First-principles data

At the ωB97X-D3(BJ) level, the saddle point for the gas-phase SnCl2 + SiHCl3 → Sn(SiCl3)Cl + HCl silylation reaction (singlet PES) shows a bond-forming H···Cl distance of 1.52 angstrom and a BO_Mayer(H–Cl) of the forming bond of 0.48.
According to ωB97X-D3(BJ), the encounter complex in the gas-phase protolytic reaction of Al(CH3O)2Cl with CH3OH yielding Al(CH3O)3 and HCl (singlet state) has a H–Cl separation for the bond created by the reaction of 3.51 angstrom and a Mayer bond order of the new H–Cl bond made by the reaction of 0.00.